Calculated properties

With r2SCAN, we obtain for silicon-site carbon in beta-N4Si3 in P63/m, hexagonal (q = -2, C displaced from the lattice site after relaxation) a length of each of the 2 shortest C–N contacts, counting neighbors of C and of its unrelaxed position of 1.51 Å, a C–N stretching force constant for the 2 nearest N atoms among the neighbors of C and of its initial site of 9.5 eV/Å², a carbon–nitrogen separation (3rd closest N atom neighbouring C or its initial position) of 1.53 Å, a longitudinal spring constant between carbon and its 3rd nearest nitrogen atom among the neighbors of its relaxed and initial positions of 6.1 eV/Å², a shortest C–Si distance among the neighbors of C and of its initial site of 1.94 Å and a C–Si bond-stretching force constant (closest Si atom among the neighbours of C and of its original site) of 9.7 eV/Å².
With ωB97X-D3(BJ), we obtain for gaseous BMeEt (name: ethyl(methyl)boron) a zero-point energy of 2.809 eV.
Calculations on gaseous CoF(CO)3 (name: tricarbonylfluorocobalt) with r2SCAN-D4//ωB97X-D3(BJ) (remark: not checked against measurements; a ground state's spin is unsure) yield a vertical ionization potential of 9.18 eV, an adiabatic ionization potential of 8.90 eV and an adiabatic electron affinity EA_ad of 2.14 eV.
Calculations on a Ga atom (bonded to 4 O; 3.88 Å from the defect) at interstitial H (charge +1; as a hydroxyl; nearest metals Ga at 2.5 Å, Ga at 2.5 Å, In at 2.6 Å, Ga at 2.9 Å and Ga at 3.3 Å) in amorphous In-Ga-Zn-O (In:Ga:Zn = 1:2:1) with HSE06 on r2SCAN geometries (remark: such values missed their lab check; a learned potential made the glass) yield a C_Q (e²qQ/h) of ⁷¹Ga of -15.1 MHz.
With HSE06-D3(BJ)//r2SCAN+rVV10 with a ωB97M-V cluster correction, we obtain for the etch step (*O)Si(OH)3 + H2O(g) → *OH + Si(OH)4(g) (H2O breaking the last Si-O back bond; once the site has reacted with 2 H2O) on a-SiO2 with 4.1 surface OH sites per nm² (at the silicon atom originally bound to oxygen at 1.61, 1.61, 1.63 and 1.65 Å, with the 1.63 Å bond being cleaved, 1.45 nm² slab model) (remark: r2SCAN+rVV10 missed its lab check on barriers; a better way to the gas may need less; one patch of a glass that a learned potential made; one site of one small amorphous model; the surface is metastable, as it has a lower form) a largest forward energy span between any two states of the reaction profile, including desorption of 1.68 eV.
Calculations on the gas-phase dissociative electron attachment e⁻ + SnMe3(CF3) → SnMe2(CF3)⁻ + CH3 with B2GP-PLYP-D3(BJ)//ωB97X-D3(BJ) (remark: not checked against measurements) yield a thermochemical threshold at 0 K of 0.60 eV.
Calculations on monoclinic (P21/c) Hf0.5Zr0.5O2 with Al on 12.5% of the cation sites and compensating vacancies on 3.12% of the O sites (stress-free, one quasi-random Hf14Zr14Al4O62 cell) with r2SCAN+rVV10 (remark: not checked against measurements; the polar phase is strongly distorted; a more distorted form of the stress-free polar phase is lower) yield a relative energy (polar Pca2_1 phase = 0) of -49.4 meV per formula unit.
Calculations on an extra Ru atom in amorphous SiBCN with 8% H (charge +3, Fermi level at mid-gap, mean over cells' lowest sites) with r2SCAN+rVV10 on r2SCAN geometries (remark: not checked against measurements; the glass is a bond-switching model; the guest binds to a flaw of the glass in some cells; the glass settled further in some cells; charge or spin leaves the guest in some cells) yield a solution energy with bulk ruthenium as the reference state of 3.78 eV and an incorporation energy relative to an isolated Ru atom of -2.89 eV.
Calculations on a freestanding (100)-oriented Hf0.5Zr0.5O2 thin film 12 cation layers thick, cut from the ferroelectric orthorhombic Pca2_1 phase (polarization along the c axis, alternating Hf/Zr layers, bare surfaces) with r2SCAN+rVV10 (remark: not checked against measurements) yield a film-center polar displacement along the bulk polar direction divided by the bulk polar displacement of 98 %, an in-plane cation–anion polar displacement magnitude δ∥ at the film center of 0.283 Å and a u_cation − u_anion at the slab center, projected on the normal pointing to the positive face of 0.006 Å.
With r2SCAN with HSE06 band edges, we obtain for zirconium-site gold in monoclinic O2Zr in P21/c, monoclinic (dopant-favourable growth limit, (Δμ_Au, Δμ_Zr) = (0, -9.04) eV with respect to the elements) (remark: not checked against measurements) an E_form at the VBM (q = +1) of 2.13 eV, an E_form at the VBM (q = 0) of 3.92 eV, an E_form at the VBM (q = -1) of 5.13 eV, an E_form at the VBM (q = -2) of 8.44 eV, an E_form at the VBM (q = -3) of 11.81 eV and a ΔHf (EF = E_VBM + Eg/2) of 2.53 eV.
With transition-state theory on r2SCAN+rVV10, we obtain for the reaction Si-F + H2 → Si-H + HF of one molecule with one Si-F bond in fluorosilicate glass (SiOF) with 7% F (modelled as Si36F8O68) (at one 1.58 Å bond picked as typical, with the attacked Si bonded to F at 1.58, O at 1.60, O at 1.61 and O at 1.61 Å, and the leaving F to 1 Si) (remark: not checked against measurements; the glass is a bond-switching model; no tunnelling or back reaction) a pre-exponential factor including the ZPE term at 900 °C (log10 of the value in s⁻¹) of 10.1.
Calculations on the gas-phase dissociative ionization e⁻ + Ir(NO) → Ir + NO⁺ + 2 e⁻ with CCSD(T)//ωB97X-D3(BJ) (remark: not checked against measurements; some of this molecule's thresholds have a large triples correction; includes a large, rough spin-orbit shift) yield a thermochemical threshold at 0 K of 12.12 eV.
With rev-vdW-DF2, we obtain for SiH3SiH2 on Ti-covered, Si-terminated TiSi2(111) (C54 phase, Ti coverage 17.6 nm⁻²) (1.36 nm² of surface per periodic cell) (remark: an adsorbate has partly split) a sum of net atomic Bader charges over the adsorbate of -1.78 e, a ΔWF on adsorption of 0.53 eV and a maximum harmonic vibrational wavenumber of the adsorbate of 2065 cm⁻¹.
With r2SCAN+rVV10, we obtain for HfCl4 adsorbed on a full inhibitor layer of hexanethiol (bound by HexSH → C6H13S* + ½ H2; 6.1 per nm²), less one molecule per cell, on bare W(110) slab (cell footprint 1.48 nm²) (remark: not checked against measurements; the reference layer relaxed to a lower form) an adsorption energy for molecular (undissociated) adsorption, negative if favourable of -0.47 eV.
With transition-state theory on ωB97M-V//r2SCAN+rVV10, we obtain for the reaction MoOF4 → MoOF3* + F* on amorphous Ta2O5 film surface with an areal OH density of 4.7/nm² (A = 1.27 nm², P = 10 Pa) (remark: r2SCAN+rVV10 missed its lab check on sticking probabilities; includes a surface proton's move; one patch of a glass that a learned potential made; the slab has a lower form; with estimated vibrations) a decadic logarithm of the rate coefficient in s⁻¹ for reaction out of the adsorbed state at 250 °C of 7.8.
Calculations on Ge on Si's site next to Zn on Si's site in diamond cubic Si in Fd-3m (charge -1, spin 1/2, about Cs symmetry, nucleus: Si with 4 Si at 2.35 to 2.36 Å, 5.95 Å from the atom with the most spin, mean of 2 alike) with HSE06 (remark: sensitive to the k-mesh; the isotropic part lacks core polarization) yield a ²⁹Si isotropic hyperfine coupling constant of -13.0 MHz and an anisotropic ²⁹Si hyperfine constant b (A∥ = a + 2b) of -3.97 MHz.
With ωB97M-V, we obtain for the gas-phase reaction Ni(dmap)2 → NiH(dmap) + CH3N(CH3)CH2C(CH3)O (dmap: 1-dimethylamino-2-propoxide) (remark: spin-contaminated; a ground state's spin is unsure) an absolute value of the TS imaginary frequency of 358 cm⁻¹, a length of the breaking C-H bond in the transition state of 1.451 Å, a length of the breaking Ni-O bond in the transition state of 2.483 Å and a dTS(Ni-H), forming bond of 1.605 Å.
With RPBE, we obtain for aluminum on the scandium site in L12 Al3Sc in Pm-3m, cubic (remark: not checked against measurements) a relaxation volume of 0.2 Å³, a rate of change of formation energy with (001) in-plane biaxial tensile strain of -2 meV/% and a slope of defect formation energy vs. axial tensile strain, uniaxial stress in the [100] direction of -1 meV/%.
In the lab, CMo2 (Pbcn) shows a formation enthalpy of -52.3 kJ/mol (orthorhombic, 298 K). With r2SCAN+rVV10 on rescaled r2SCAN geometries, we obtain for CMo2 in Pbcn, orthorhombic an E_f of -0.2 eV atom⁻¹.
Calculations on the etch step Cl2(g) → Cl (on 1 W) + Cl (on 2 W) (Cl2 breaking its Cl-Cl bond) on bare tetragonal W2N(001), of the β-Mo2N type (simulation cell with a 1.46 nm² cross-section parallel to the surface) with r2SCAN+rVV10 (remark: not checked against measurements; the surface is metastable, as it has a lower form) yield a reaction energy relative to the separated reactants of -6.34 eV.
Calculations on one added water molecule (whole or as two hydroxyls) in amorphous In-Ga oxide (In:Ga = 1:1) (at a site beside a void where it rests at charge 0 as two hydroxyls, with O bonded to In at 2.15 Å, Ga at 2.19 Å, In at 2.34 Å, and O bonded to In at 2.21 Å, In at 2.29 Å) with r2SCAN (remark: a learned potential made the glass; not checked against measurements, and a related check on crystals missed; one site in one model) yield an energy of the hydroxyl pair with respect to the undissociated molecule of -0.22 eV.
With optB86b-vdW on r2SCAN geometries, we obtain for copper in an interstitial position in Ta in P42/mnm, tetragonal (remark: not checked against measurements) an impurity formation energy of Cu with μ_Cu = E_bulk(Cu) of 2.43 eV.
With ωB97M-V//ωB97X-D3(BJ), we obtain for the gas-phase reaction RuCp2 + Si(CH3)(OSiH3)3 → Ru(CH3)Cp + Si(OSiH3)3(cyclo[CHCHCHCHCH]) (second reactant: a molecular model of a methyl; surface modeled: a low-k organosilicate) (remark: not checked against measurements; the saddle lies below the separated products; another of the model's groups binds in the highest saddle, which may lie too low; part of the path wasn't followed, so the barrier may be higher) an enthalpy of activation at 298 K (singlet pathway, from separated reactants) of 324.5 kJ mol⁻¹.
With HSE06 on r2SCAN+rVV10 geometries, we obtain for Hf0.5Zr0.5O2:Al (Pca2₁, 6.25% cation-site substitution, 1.56% of O sites vacant for charge balance) (ε = -1% (biaxial), (001) film, Hf15Zr15Al2O63 SQS supercell, uniform P reversal, spacer and polar layers trading places) a calculated energy band gap (at the transition state) of 5.2 eV.
Calculations on O2Os in P42/mnm, tetragonal (r2SCAN-optimized geometry) with PBEsol + Boltzmann transport with a constant mean free path (remark: the same calculation in r2SCAN missed its lab check) yield an apparent Hall density at T = 295 K based on the magnitude of the average RH of 2.22 ×10²² cm⁻³ and a Hall mobility at 295 K normalized to a 1 nm mean free path of 1.85 cm2/V·s.
With harmonic transition-state theory on r2SCAN+rVV10//rev-vdW-DF2, we obtain for the reaction Ta((CH3)3CN)(N(CH3)2)3* → Ta(N(CH3)2)3* + (CH3)3CN* on Al-terminated Al3Ta(110) (remark: the same calculation in rev-vdW-DF2 missed its lab check on barriers) a log₁₀ of the forward rate constant kf (s⁻¹) at 200 °C of -4.5, a log₁₀ of the forward rate constant kf (s⁻¹) at 300 °C of -1.5, a log₁₀ of the forward rate constant kf (s⁻¹) at 400 °C of 0.6, a common logarithm of the rate constant of the back reaction in s⁻¹ per site, at 300 °C and unit coverages of -4.3 and a log10 of the reactive sticking coefficient at 300 °C of -0.8.
Calculations on the gas-phase dissociative ionization e⁻ + AlMe2I → AlMeI⁺ + CH3 + 2 e⁻ with B2GP-PLYP-D3(BJ)//ωB97X-D3(BJ) (remark: not checked against measurements) yield a thermochemical threshold at 0 K of 10.04 eV.
Calculations on the aqueous cleavage of the Sn-O bond of Sn(OH)3-OGa(OH)2(H2O) (a cluster model of an oxide of In, Ga, Zn or Sn, such as IGZO or ITO) by H2O2 (keeping its O-O bond) (extra explicit waters: 3, etchant: 1 M, path: new group binds to the metal first) with LC-ωPBE-D3(BJ)/SMD//B3LYP-D4 (remark: this method missed its lab check; includes the metal's uptake of water; the metal may hold too few waters; forms with a further bridge, which can be much lower, were left out) yield a Gibbs free energy of the third intermediate (bond intact, new non-water ligand on the metal) relative to the separated reactants at 25 °C of -11.3 kJ mol⁻¹, a ΔG_TS4 relative to the sum of the isolated reactants (Sn-O scission, T = 25 °C) of -11.5 kJ mol⁻¹ and a Gibbs free energy change from the separated reactants to the product complex at 25 °C of -17.3 kJ mol⁻¹.
With r2SCAN+rVV10, we obtain for anatase-type TiO2 with Ti-site co-doping by 1 La and 1 Ta per 8 formula units (stress-free P1 structure, lowest-energy arrangement identified, parent anatase axes, a ≤ b) (remark: not checked against measurements) a unit-cell dimension a of 3.771 Å, a b lattice parameter of 3.804 Å, a unit cell parameter c of 10.476 Å, a cell volume per formula unit of 37.56 Å³ and a maximum deviation of the cell angles from 90° of 1.3 degrees.
Calculations on the aqueous cleavage of the Si-Si bond of SiH2-SiH2 in the ring SiH2(SiH2)3 (a cluster model of amorphous silicon) by F⁻ (microsolvated by 3 extra waters, 1 mol/L etchant, associative route) with ωB97M-V/SMD//B3LYP-D4 (remark: this method missed its lab check; no saddle was found, so a constrained structure stands in for it) yield a Gibbs free energy of TS3 (Si-O bond formation) relative to the separated reactants at 25 °C of 34.6 kJ mol⁻¹.
Calculations on an O atom (bonded to 1 In, 1 Ga and 1 Zn at 1.78 to 2.10 Å) in amorphous In-Ga-Zn-O (In:Ga:Zn = 1:1:2) (defect-free, melt-quenched sample 5) with r2SCAN (remark: such values missed their lab check; a learned potential made the glass; the sign means little, as η is near 1) yield a nuclear quadrupole coupling constant C_Q of ¹⁷O of 4.12 MHz and a quadrupolar asymmetry parameter ηQ of 0.99.
Calculations on B-steps, running along a close-packed direction with triangular microfacets, on the (111) surface of NiSi2 (fluorite structure, unreconstructed, terrace ending in a whole Si-Ni-Si layer, one layer high, from the vicinal (221) surface with terraces 11.0 Å wide, second lowest-energy edge termination in PBEsol at midway chemical potentials, whose least coordinated atom is Ni with 4 neighbours, with 1 fewer Si atom per period than the crystal and its terraces would have, for the Si atom with 8 neighbours within 2.80 Å) with PBEsol yield an atomic shift from the bulk-truncated position perpendicular to the vicinal plane (positive toward the vacuum) of 0.06 Å and an average bond length change relative to bulk of 0.4 %.